formula & symmetry & functional & result & measured \\
\hline
CuGaTe$_{4}$Cl$_{4}$ & P2$_{1}$/c & r2SCAN+rVV10 shifted to the HSE06 gap & 589 nm refractive index along an indicatrix axis inclined at 7° to a 2.56; refractive index at 589 nm nearly normal to the ab plane 2.95; index of refraction along b at a wavelength of 589 nm 3.89 & - \\
CsCu$_{2}$Sc$_{3}$Te$_{6}$ & C2/m & r2SCAN+rVV10 shifted to the HSE06 gap & index of refraction along b at a wavelength of 589 nm 3.47; n (λ = 589 nm, E at 6° to c) 3.75; refractive index (589 nm, nearly ⊥ bc plane) 4.23 & - \\
C16H14O4S & P-1 & r2SCAN+rVV10 shifted to the HSE06 gap & 589 nm refractive index along an indicatrix axis inclined at 26° to a 1.60; n (λ = 589 nm, E at 8° to c) 1.85; index of refraction at 27° to the b-axis for a wavelength of 589 nm 1.92 & - \\
C12H12O4 & P21 & r2SCAN+rVV10 shifted to the HSE06 gap & index of refraction along b at a wavelength of 589 nm 1.62; 589 nm refractive index along an indicatrix axis inclined at 43° to a 1.90; n (λ = 589 nm, E at 33° to c) 2.41 & - \\
NaNi$_{2}$S$_{3}$ & P$\bar{3}$m1 & r2SCAN shifted to the HSE06 gap & ordinary-ray index of refraction at a wavelength of 589 nm 4.03; refractive index along the c axis at 589 nm 3.37 & - \\
CuMg$_{30}$VO$_{32}$ & Pmmm & r2SCAN+U shifted to the HSE06 gap & refractive index along the a axis at 589 nm 1.80; index of refraction along b at a wavelength of 589 nm 1.69; refractive index along the c axis at 589 nm 1.79 & - \\
wurtzite GaAs & - & r2SCAN shifted to the HSE06 gap & ordinary-ray index of refraction at a wavelength of 589 nm 3.56; refractive index along the c axis at 589 nm 3.66 & GaAs (F-43m): refractive index 3.6 (at 1-2 THz); GaAs (cubic -43m, F-43m): refractive index 3.6 \\
Au$_{3}$O$_{2}$(CO$_{3}$)$_{2}$ & P2$_{1}$/c & r2SCAN shifted to the HSE06 gap & 589 nm refractive index along an indicatrix axis inclined at 41° to a 0.78; index of refraction along b at a wavelength of 589 nm 1.55; n (λ = 589 nm, E at 40° to c) 2.12 & - \\
Mg$_{2}$NbPt$_{3}$Sb$_{3}$ & Cc & r2SCAN shifted to the HSE06 gap & 589 nm refractive index along an indicatrix axis inclined at 9° to a 4.32; refractive index at 589 nm nearly normal to the ab plane 4.58; index of refraction along b at a wavelength of 589 nm 4.67 & - \\
CsSrYBr$_{6}$ & P$\bar{3}$1c & r2SCAN+rVV10 shifted to the HSE06 gap & ordinary-ray index of refraction at a wavelength of 589 nm 1.72; refractive index along the c axis at 589 nm 1.71 & - \\
K$_{2}$TlPaSe$_{4}$ & P2/m & r2SCAN+rVV10 shifted to the HSE06 gap & refractive index (589 nm, nearly ⊥ bc plane) 2.37; index of refraction along b at a wavelength of 589 nm 2.72; n (λ = 589 nm, E at 9° to c) 2.94 & - \\
Au(NO$_{2}$)(NO$_{3}$)$_{4}$ & P2$_{1}$/c & r2SCAN+rVV10 shifted to the HSE06 gap & index of refraction along b at a wavelength of 589 nm 1.84; 589 nm refractive index along an indicatrix axis inclined at 47° to a 1.86; n (λ = 589 nm, E at 19° to c) 1.98 & - \\
RbBBr$_{3}$ & Pnnm & r2SCAN+rVV10 shifted to the HSE06 gap & refractive index along the a axis at 589 nm 1.80; index of refraction along b at a wavelength of 589 nm 1.84; refractive index along the c axis at 589 nm 1.88 & - \\
La$_{4}$FeOS$_{6}$ & P6$_{3}$mc & r2SCAN shifted to the HSE06 gap & ordinary-ray index of refraction at a wavelength of 589 nm 2.47; refractive index along the c axis at 589 nm 2.63 & - \\
C16H16S2 & P21/c & r2SCAN+rVV10 shifted to the HSE06 gap & 589 nm refractive index along an indicatrix axis inclined at 19° to a 1.77; index of refraction along b at a wavelength of 589 nm 1.92; n (λ = 589 nm, E at 18° to c) 2.03 & - \\
CsAgS & Cmcm & r2SCAN+rVV10 shifted to the HSE06 gap & refractive index along the a axis at 589 nm 2.01; index of refraction along b at a wavelength of 589 nm 2.24; refractive index along the c axis at 589 nm 2.27 & - \\